Computed values

With r²SCAN, we obtain for a Cd substitutional on Mg (Cd_Mg) in CaMgLaAg (space group P4mm, tetragonal) (site fraction 1/8) a N(E) within ~0.4 eV of EF of 0.805 states/eV per atom.